{"formula": "α-quartz GeO2", "sg": "P3121, no. 152", "case": "iron on the germanium site (Fe_Ge), 1 of 9 replaced", "xc": "vdW-DF-cx", "net spin moment of the cell [μB]": 4, "largest spin moment on one atom [μB]": 3.029}
{"formula": "Hf2IrPd", "sg": "C2/m, no. 12", "case": "(001) surface, 13.3 Å thick layer", "xc": "SevenNet-0 (machine-learned potential)", "surface energy [J/m²]": 1.50}
{"formula": "NbV5CoRh", "sg": "Pmm2, no. 25", "xc": "PBEsol", "volume [Å³ per atom]": 13.3}
{"formula": "Ag2CdAlTe4", "sg": "C2", "xc": "optB88-vdW", "density of states within about 0.4 eV of the Fermi level [states/eV per atom]": 0.525}
{"formula": "Sr3MnN3", "sg": "P63/m, no. 176", "case": "(0001) surface, 13.0 Å thick layer", "xc": "PBEsol", "mean distance to the nearest neighbour [Å]": 2.091, "distance between the film's outermost nuclei [Å]": 10.35, "shortest distance between two atoms [Å]": 1.679}
{"formula": "Sr6SeTe5", "sg": "C2/m, no. 12", "case": "chlorine on the tellurium site (Cl_Te) (site 1 of 3), 1 of 15 replaced", "xc": "HSE06", "calculated widest gap near the Fermi level [eV]": 2.538, "calculated gap between filled and empty levels [eV]": 0.000}
{"formula": "hexagonal La2O3", "sg": "P-3m1", "case": "H substituting for O (4-fold site), 1 in 27", "xc": "PBEsol", "substitution energy [eV]": 5.51}
{"formula": "Ir4Rh", "sg": "R-3m, no. 166", "case": "(10-11) surface, 9.3 Å thick layer", "xc": "r2SCAN", "work function [eV]": 5.24}
{"formula": "Co6Pd", "sg": "R-3m, no. 166", "xc": "PBEsol", "density of states within about 0.2 eV of the Fermi level [states/eV per atom]": 1.010, "spin polarisation near the Fermi level [%]": -67.93, "shear modulus (Hill average) [GPa]": 110.7, "Young's modulus (Hill average) [GPa]": 286.6, "elastic constant C11 [GPa]": 416.7, "elastic constant C12 [GPa]": 155.4}
{"formula": "InNiBi", "sg": "F-43m, no. 216", "case": "(110) surface, 4.5 Å thick layer", "xc": "optPBE-vdW", "work function [eV]": 4.23}
{"formula": "HfNb2Mo8", "sg": "C2/m", "case": "(100) surface, 7.8 Å film", "xc": "PBEsol", "surface energy [J/m²]": 3.30}
{"formula": "NbPt3Al2", "sg": "P4/mmm", "xc": "r²SCAN+SOC", "density of states within about 0.2 eV of the Fermi level [states/eV per atom]": 0.461}
{"formula": "YScPd2", "sg": "P4/mmm", "xc": "HSE06", "density of states within about 0.2 eV of the Fermi level [states/eV per atom]": 0.441, "mean Fermi velocity [10⁵ m/s]": 8.280}
{"formula": "Sb6TeO12", "sg": "R-3", "xc": "rev-vdW-DF2", "formation energy [eV per atom]": -1.38}
{"formula": "Rb2Cu2Mn2TeS3", "sg": "C2", "xc": "PBEsol", "remark": "not the ground state", "volume [Å³ per atom]": 22.6}
{"formula": "MnPdCoNi5", "sg": "Amm2, no. 38", "xc": "r2SCAN", "density of states within about 0.4 eV of the Fermi level [states/eV per atom]": 0.897, "spin polarisation near the Fermi level [%]": -66.36, "largest spin moment on one atom [μB]": 3.686, "energy of mixing from MnPdNi6 and MnPdCo6 in the P-6m2 structure [meV/atom]": -5.400}
{"formula": "BiSb3Se8", "sg": "P1, no. 1", "xc": "PET-MAD-S 1.6+D3(BJ) (machine-learned potential)", "bulk modulus [GPa]": 23}
{"formula": "SbSeCl", "sg": "R-3m, no. 166", "case": "freestanding sheet, 1L nanosheet", "xc": "LDA", "hole mass (harmonic mean over directions) [m_e]": 0.893}
{"formula": "In5Al2SiSb6", "sg": "P1, no. 1", "case": "closely spaced impurity pair", "xc": "HSE06", "calculated gap between filled and empty levels [eV]": 0.000}
{"formula": "CsReCl6", "case": "(11-20)-cut slab, ~14 Å thick, indexed on the ordered crystal's axes, outermost Cl replaced by I", "xc": "HSE06", "net magnetic moment [μB per atom]": 0.25}
{"formula": "FrVTe2", "sg": "C2/c, no. 15", "case": "cesium on the francium site (Cs_Fr), 25% Cs doping", "xc": "HSE06", "net spin moment of the cell [μB]": 8, "largest spin moment on one atom [μB]": 2.157}
{"formula": "HfZr4Zn", "sg": "P4/mmm, no. 123", "case": "(110) surface, 6.6 Å thick layer", "xc": "HSE06", "remark": "doubtful: it includes the strain energy of another functional's geometry", "surface energy [J/m²]": 1.60}
{"formula": "Ba2SO", "sg": "Pnnm, no. 58", "xc": "HSEsol", "calculated band gap [eV]": 3.01}
{"formula": "Sc4Pd4SnPb", "sg": "P4/m, no. 83", "xc": "SCAN+rVV10", "density of states within about 0.4 eV of the Fermi level [states/eV per atom]": 0.466}
{"formula": "BaAg2SnSe3Te", "sg": "P1, no. 1", "xc": "r²SCAN+rVV10", "calculated widest gap near the Fermi level [eV]": 0.497, "calculated gap between filled and empty levels [eV]": 0.497}
{"formula": "MnP-type ZrTe", "case": "(110) surface, 10.0 Å thick layer", "xc": "HSE06", "work function [eV]": 3.78}
{"formula": "ordered In0.2Al0.8As0.6Sb0.4", "sg": "Imm2, no. 44", "case": "(010) surface, 6.3 Å thick layer", "xc": "HSE12s", "ionization potential [eV]": 5.29}
{"formula": "Co10NiPtAl4", "sg": "Imm2", "xc": "WC", "net magnetic moment [μB per atom]": 0.81}
{"formula": "Ti7V3Si6", "sg": "P-62m, no. 189", "case": "molybdenum on the vanadium site (Mo_V), 1 of 6 replaced", "xc": "r2SCAN", "lattice constant a [Å]": 7.376, "lattice constant c [Å]": 5.053, "mean distance from the doped site to its 5 nearest neighbours [Å]": 2.602, "change in volume per atom [%]": 0.050}
{"formula": "Sr5InAl8", "sg": "R-3m", "xc": "r²SCAN+D3(BJ)", "density of states within about 0.4 eV of the Fermi level [states/eV per atom]": 0.420}
{"formula": "BaO6Br2", "sg": "C2/c, no. 15", "case": "neutral oxygen-site vacancy (V_O) (site 1 of 3), periodic cell with 36 atoms", "xc": "optB88-vdW", "calculated widest gap near the Fermi level [eV]": 2.633, "calculated gap between filled and empty levels [eV]": 2.633}
{"formula": "Zr2S3", "sg": "C2/m, no. 12", "case": "(010) surface, 10.7 Å thick layer", "xc": "HSE06", "density of states within about 0.2 eV of the Fermi level [states/eV per atom]": 0.358}